the reaction CH2CH* + O* → CH2C* + OH* on Ru(10-11) / r2SCAN+rVV10//rev-vdW-DF2 (remark: the same calculation in rev-vdW-DF2 missed its lab check) / E<sub>TS</sub> − E<sub>IS</sub>, with the reactants adsorbed separately as the initial state: 1.21 eV